DFT results

Calculations on a (110) slab of HfTiMoNi (about 9 Å thick, with Pt for the outermost Ni) with HSE06 yield a DOS within ~0.2 eV of E_F of 0.538 states/eV per atom.
Calculations on hexagonal Zr3Ir2RhAl3 (P-62m, no. 189) with HSE06 yield a DOS within ~0.2 eV of E_F of 0.450 states/eV per atom.